S substituting for Si at the coincidence interface of C54 TiSi2(001) with Ru(0001), one solute atom per 0.79 nm², matched at 1:3 surface cells, rotated by 29.9°, Ru strained by 2% and 1.4%, with a the shortest axis and c the longest; GGA-PBEsol (remark: not checked against measurements; an idealized interface, with no sites tried inside the Ru); segregation energy from a substitutional site in bulk TiSi2 (negative if bound) (most stable site) -0.15 eV
gaseous FeI2(CO)2, name: dicarbonyldiiodoiron; PBE0-D3(BJ)//ωB97X-D3(BJ) (remark: not checked against measurements; probably a little low, as the bonds to iodine come out too short); anion vertical detachment energy 3.21 eV
gallium(III) nitride, Sn_Ga-V_Ga, net spin 2 μB at charge 0 and 1 μB at charge -1; HISS (remark: such values missed their lab check); emission width at 0 K (electron capture at charge 0) 0.45 eV; emission width at 0 K (hole capture at charge -1) 0.44 eV
isolated neutral Fe–Ag atom pair, lowest electronic state found, relative to the separate atoms; scalar-relativistic PBE0 (remark: not checked against measurements); interaction energy (2.2 Å apart) -0.560 eV
beta-silicon nitride, Bi_Si, net spin 0 μB at charge -1 and 1 μB at charge -2; DD-r2SCAN (remark: it has rearranged away from the named sites; such values missed their lab check); relaxation energy (charge -1, from the geometry of charge -2) 1.09 eV; Huang Rhys factor (charge -1, from the geometry of charge -2) 31; effective phonon energy (charge -1, along the -1/-2 configuration coordinate) 30 meV; relaxation energy (charge -2, from the geometry of charge -1) 1.07 eV; Huang Rhys factor (charge -2, from the geometry of charge -1) 35; effective phonon energy (charge -2, along the -1/-2 configuration coordinate) 26 meV
aluminum nitride (P6₃mc), wurtzite structure, in compression along [0001], other stresses relaxed; r²SCAN; transverse strain (perpendicular to the load and to [2-1-10], at 0.8% compressive strain) 0.2 %; transverse strain (perpendicular to the load and to [2-1-10], at 2% compressive strain) 0.4 %; transverse strain (perpendicular to the load and to [2-1-10], at 4% compressive strain) 0.9 %; transverse strain (perpendicular to the load and to [2-1-10], at 6% compressive strain) 1.5 %; transverse strain (perpendicular to the load and to [2-1-10], at 8% compressive strain) 2.1 %; transverse strain (perpendicular to the load and to [2-1-10], at 8.6% compressive strain) 2.4 %
bare C54-phase TiSi₂(001), surface Ti atom (bonded to 8 Si, and to S of the adsorbate; level with the adsorbate-free surface's top heavy atom) beside intact adsorbed BuSH, coverage 0.64 per nm²; r2SCAN on r2SCAN+rVV10 geometries (remark: the thin slab distorts; the surface is metastable, as it has a lower form); Bader charge of Ti (ground state) 1.27 e; Bader charge of Ti (with the core hole, counting its charge) 0.87 e
gas-phase reaction Bi(iBu)Cl2 → BiCl2 + iBu; a collision-limit estimate on PBE0-D3(BJ) (remark: not checked against measurements); log10 of an upper bound on the high-pressure rate constant in s⁻¹ (200 °C) -2.4; log10 of an upper bound on the high-pressure rate constant in s⁻¹ (300 °C) 1.5; log10 of an upper bound on the high-pressure rate constant in s⁻¹ (400 °C) 4.3
solution-phase step [Cu(NH₃)₅]²⁺ + NH₃ → [Cu(NH₃)₆]²⁺ (solvent: water); PBE0-D3(BJ)/SMD//B3LYP-D4 with 12 explicit outer waters (remark: the same calculation in ωB97M-V/SMD missed its lab check; the method's mean absolute error on like measurements is 2.2 log units); log10 of the binding constant at 25 °C -3.2
amorphous SiO₂ with 4.1 OH per 100 Å² of surface, reaction O-H* + Mo(C6H6)2 → O-Mo(C6H6)(C6H6·H)*, 1.45 nm² cell; rev-vdW-DF2//r2SCAN+rVV10 (remark: r2SCAN+rVV10 missed its lab check on barriers; a lower path may exist; a structure isn't fully relaxed; one patch of a glass that a learned potential made; the slab has a lower form); transition-state energy (relative to the separated reactants) 0.01 eV
magnesia, interstitial As diffusion, path: the lowest for long-range travel, charge +3; GGA-PBEsol (remark: not checked against measurements); migration barrier 1.67 eV; migration volume (positive if pressure raises the barrier) 4.2 Å³; slope of the migration barrier with tensile biaxial strain in the (001) plane (minimum over orientations) -258 meV/%; slope of the migration barrier with tensile biaxial strain in the (001) plane (maximum over orientations) 44 meV/%; slope of the migration barrier with tensile strain under uniaxial stress along [110] (minimum over orientations) -151 meV/%; slope of the migration barrier with tensile strain under uniaxial stress along [110] (maximum over orientations) 21 meV/%
an O vacancy near the interface of nitrided SiO2 on the polar faces of 4H-SiC, 5.4 Å into the amorphous SiO2 from interface 2, the C face, (000-1), of 4H-SiC against nitrided SiO2, at a site bonded to 2 Si; HSE (remark: one site in one model); net spin moment (charge state 0) 0.00 μB; shortest distance across the vacancy, Si-Si (charge state 0) 2.56 Å